Computed values

r2SCAN+rVV10 gives a polar o-phase (Pca21) Hf0.5Zr0.5O2 (100) film with 6 layers of metal ions and vacuum on both sides (polar axis c, Hf and Zr in alternate planes, 1×2 cell, bare, doped with 1 Ta for Hf and 1 N for O per 51 Å² cell, dopants in the second cation layer at the face with the lower vacuum level before doping) (remark: not checked against measurements; the doped film is only metastable) an average effective coordination number of Ta of 5.4, an average nearest-neighbor bond length of Ta of 1.995 Å, a mean Bader charge q_B of tantalum of 2.85 e, a mean cation coordination number of N of 4, an average nearest-neighbor bond length of N of 2.180 Å and a mean Bader charge q_B of nitrogen of -1.62 e.
ωB97X-D3(BJ) predicts that the product complex for the gas-phase silylation reaction HfF4 + Si2Cl6 → Hf(SiCl3)F3 + SiCl3F (spin-zero state) has an interatomic distance R(Hf-F) for the bond cleaved during the reaction of 2.42 Å, a Hf-F Mayer bond order (bond broken by the reaction) of 0.15, a Si···Si separation for the bond broken by the reaction of 4.22 Å, a Mayer bond index of the scissile Si–Si bond of 0.00, a distance between the Hf and Si atoms that become bonded in the reaction of 2.71 Å and a Mayer bond order of the Hf–Si bond formed in the reaction of 0.66.
PBEsol ΔSCF on r2SCAN+rVV10 geometries predicts that a C atom (bonded to 3 H and N; C-N 1.45 Å; one of 2 alike) of intact adsorbed Ta(NMe2)5 on p(2×2)-O/Ir(111) (0.25 ML, fcc hollow) (adsorption density 0.98 nm⁻²) (remark: not checked against measurements; at best metastable, as a reacted form is lower) has a C 1s XPS chemical shift vs. C bonded to 3 H and N in gas-phase Ta[N(CH3)2]5 (adsorbate-free surface work function added) of -0.12 eV.
r2SCAN ΔSCF on r2SCAN+rVV10 geometries gives a W atom (in F6W; bonded to 6 F, and to O of the surface) of reacted WF6 (turned into F6OW (with O from the slab, on Al)) on AlN(10-10), with one OH on each top Al and one H on each top N (coverage 1.08 per nm²) (remark: its lab check passed, but had no case like this; the surface is metastable, as it has a lower form; its calibration, in a metal, may not carry over; other products may be lower; less sure, as electrons probably drifted into a level that the hole pulls down; functionals disagree widely; less sure for a transition metal in a compound) a binding energy E_b of the tungsten 4f7/2 level with respect to the vacuum level of the surface without adsorbates (calibrated to one measured line) of 42.18 eV.
TASK on r2SCAN geometries gives hexagonal GaN (P63mc) with Sc substituting for 2.78% of the Ga atoms (1.2×10²¹ cm⁻³) (periodically repeated neutral dopants, lattice constants fixed at the undoped r2SCAN values, no SOC) (remark: not checked against measurements) a v_doped/v_undoped (conduction band velocity, supercell folding corrected, at the filling level for one electron per dopant) of 0.99, a spectral weight of the unfolded conduction band at the level corresponding to one electron per dopant of 97 %, a Sc character of the conduction band at the Fermi level corresponding to one electron per dopant of 1.1 % and a contribution of the replaced host atom to the conduction band before doping, at the Fermi level for one electron per dopant of 1.0 %.
ωB97M-V/SMD//B3LYP-D4 with 12 explicit outer waters gives the aqueous equilibrium [RuO(OH)4] + C2H2O4 ⇌ [RuO2(C2O4)(H2O)] + 2 H2O (ligand, in any protonation state: oxalate) (remark: not checked against measurements, and ωB97M-V/SMD's mean absolute error on binding constants is 2.5 log units; a structure keeps a stray imaginary mode) a logarithm of the equilibrium constant (log_10 K) at 25 °C of 1.7 and a ΔG°_rxn(25 °C) of -9.9 kJ mol⁻¹.
ωB97X-D3(BJ) predicts that the exit-channel complex of the gas-phase protolysis Nb(N(CH3)2)5 + HI ⟶ Nb(N(CH3)2)4I + HN(CH3)2 (spin-zero state) has a relative entropy at 298 K and 1 bar (vs. separated reactants) of -172.3 J/(mol K) and a sum of Hirshfeld charges on the atoms of the first reactant of 0.22 e.
DD-r2SCAN predicts that a Tc_Al center in α-Al2O3 in R-3c, No. 167 (spin magnetic moments of 2 and 3 μB in charge states +2 and +1, respectively) (remark: such values missed their lab check) has a luminescence band width at 0 K for capture of an electron by the defect with charge +2 of 0.81 eV.